Calculated properties

crystal & symmetry & case & functional & remark & result \\
\hline
AlRu$_3$ & #225 & - & DFT (LDA) & - & lowest zone-center optical phonon frequency (negative if imaginary) 212.5 1/cm \\
MnTe$_2$Zn & #166 & - & MACE-MPA-0 (machine-learned potential) & - & lowest zone-center optical phonon frequency (negative if imaginary) 47.86 1/cm \\
B3Al3N4P2 & Cm & - & PET-OMat-S (machine-learned potential) & - & lowest zone-center optical phonon frequency (negative if imaginary) -321.8 1/cm \\
antifluorite Mg$_2$Si & - & on the lattice of Mg2Ge & PET-OMat-S (machine-learned potential) & - & lowest zone-center optical phonon frequency (negative if imaginary) 250.2 1/cm \\
Si$_2$Zr & #70 & - & DFT-PBE & - & lowest zone-center optical phonon frequency (negative if imaginary) 160.5 1/cm \\
MoSb & #187 & - & DFT (LDA) & - & lowest zone-center optical phonon frequency (negative if imaginary) 241.1 1/cm \\
ordered CuBr$_{1.5}$I$_{0.5}$ & #187 & - & SevenNet-0 (machine-learned potential) & - & lowest zone-center optical phonon frequency (negative if imaginary) 31.05 1/cm \\
C15 TaV$_2$ & #227 & +2.4% biaxial strain in the (001) plane & DFT-PBE & - & lowest zone-center optical phonon frequency (negative if imaginary) 141.5 1/cm \\
wurtzite AlN & #186 & -2.4% biaxial strain in the (0001) plane, other dimensions held & AM05 & - & lowest zone-center optical phonon frequency (negative if imaginary) 227.5 1/cm \\
O$_3$S$_3$W$_2$ & #65 & - & CHGNet 0.3.0 (machine-learned potential) & - & lowest zone-center optical phonon frequency (negative if imaginary) -192.4 1/cm \\
ordered Ta$_{0.75}$Nb$_{0.25}$S$_2$ & - & sheet, +1% biaxial strain in its plane & DFT-r2SCAN & - & lowest zone-center optical phonon frequency (negative if imaginary) 96.83 1/cm \\
BiCl$_6$Cs$_2$Cu & #123 & - & PET-MAD-S 1.6 (machine-learned potential) & - & lowest zone-center optical phonon frequency (negative if imaginary) -104.0 1/cm \\
As$_2$In$_4$PSb & #8 & - & PET-MAD-S 1.6+D3(BJ) (machine-learned potential) & - & lowest zone-center optical phonon frequency (negative if imaginary) 39.98 1/cm \\
CdF$_6$Pt & #166 & - & SevenNet-0 (machine-learned potential) & - & lowest zone-center optical phonon frequency (negative if imaginary) -28.33 1/cm \\
Na$_2$O$_6$TaV & #225 & at 12 GPa & PET-MAD-S 1.6+D3(BJ) (machine-learned potential) & - & lowest zone-center optical phonon frequency (negative if imaginary) -214.6 1/cm \\
LaLuNb$_2$O$_8$ & #5 & - & MACE-MPA-0+D3(BJ) (machine-learned potential) & - & lowest zone-center optical phonon frequency (negative if imaginary) 103.2 1/cm \\
B$_2$GaN$_3$ & #44 & -0.8% biaxial strain in the (001) plane & DFT-PBEsol & - & lowest zone-center optical phonon frequency (negative if imaginary) 276.0 1/cm; mean electronic dielectric constant ε$_∞$ 5.223; zero-frequency electronic refractive index (directional average) 2.285 \\
SnGeSi2N4 & I-4 & - & MACE-MPA-0 (machine-learned potential) & doubtful: it relaxed to a cell whose proportions differ from the given one's by over 8% & lowest zone-center optical phonon frequency (negative if imaginary) -179.8 1/cm \\
BiIO$_2$Th$_2$ & #99 & - & DFT-PBEsol & - & lowest zone-center optical phonon frequency (negative if imaginary) 74.00 1/cm \\
wurtzite AsGa & - & - & DFT-PBEsol & - & lowest zone-center optical phonon frequency (negative if imaginary) 52.93 1/cm \\
ordered In$_{0.5}$Ga$_{0.5}$P & #156 & +2.4% biaxial strain in the (0001) plane & DFT-r2SCAN & - & lowest zone-center optical phonon frequency (negative if imaginary) 67.36 1/cm \\
S$_2$SeZn$_3$ & #156 & - & DFT-PBE & - & lowest zone-center optical phonon frequency (negative if imaginary) 53.50 1/cm; mean electronic dielectric constant ε$_∞$ 6.391; zero-frequency electronic refractive index (directional average) 2.528 \\
CuAu-ordered In$_{0.5}$Ga$_{0.5}$Sb & #115 & +1% biaxial strain in the (001) plane, other dimensions held & DFT (LDA) & - & lowest zone-center optical phonon frequency (negative if imaginary) 45.40 1/cm \\
Ge$_5$Pb & #119 & - & PET-MAD-S 1.6 (machine-learned potential) & - & lowest zone-center optical phonon frequency (negative if imaginary) 44.84 1/cm \\
CsNbO3 & Amm2 & - & MACE-MPA-0 (machine-learned potential) & - & lowest zone-center optical phonon frequency (negative if imaginary) 66.36 1/cm \\
ordered In$_{0.75}$Ga$_{0.25}$As & #215 & - & revPBE+D3 & doubtful & lowest zone-center optical phonon frequency (negative if imaginary) 46.02 1/cm \\
SeSnTe & - & sheet, on the lattice of MoSeTe & PET-OMAD-S (machine-learned potential) & - & lowest zone-center optical phonon frequency (negative if imaginary) 37.41 1/cm \\
GeMgN$_2$ & #166 & -2% biaxial strain in the (0001) plane & DFT-PBEsol & - & lowest zone-center optical phonon frequency (negative if imaginary) 227.0 1/cm; mean electronic dielectric constant ε$_∞$ 6.090; zero-frequency electronic refractive index (directional average) 2.468; double refraction (n$_e$ − n$_o$) -0.156 \\
SiI4 & P-43m & - & r2SCAN+D3(BJ) & - & lowest zone-center optical phonon frequency (negative if imaginary) 40.31 1/cm \\
Al2AsP & P3m1 & +3% biaxial strain in the (10-10) plane & SevenNet-0 (machine-learned potential) & - & lowest zone-center optical phonon frequency (negative if imaginary) 101.7 1/cm \\
rock-salt SrTe & #225 & +0.8% biaxial strain in the (001) plane & DFT-r2SCAN & - & lowest zone-center optical phonon frequency (negative if imaginary) 110.2 1/cm \\
wurtzite GaSb & P63mc & -0.5% biaxial strain in the (0001) plane & DFT-r2SCAN & - & lowest zone-center optical phonon frequency (negative if imaginary) 42.48 1/cm \\